Na2TaNbO6 [P4/m]
functional: optB86b-vdW
mean electron effective mass: 0.43 m_e

Cd4TeSe2S [P-42m]
functional: PBEsol
mean electron effective mass: 0.05 m_e

InGaAl4N6 [R3]
functional: LDA
mean electron effective mass: 0.25 m_e

Sb4S3Te3 [P21/m]
functional: r2SCAN
mean electron effective mass: 0.23 m_e